DFT results

Within DFT-r2SCAN, Mo2AsS2(010) surface (space group P21/m, no. 11) (9.5 Å slab) is found to have a work function of 4.5 eV. Al2MgBa2As4(010) surface (space group C2/m, no. 12) (6.1 Å slab) was studied in DFT (LDA) (remark: doubtful: the cell's symmetry or starting geometry may have kept it from a lower structure), where its work function equals 3.6 eV. Within DFT-HSE06, Nb2Zr3N5(100) surface (space group C2/m, no. 12) (13.8 Å slab) is found to have a work function of 4.7 eV. SnAg(110) surface (space group I4/m, no. 87) (15.0 Å slab) was studied in DFT (LDA), where its work function equals 4.4 eV.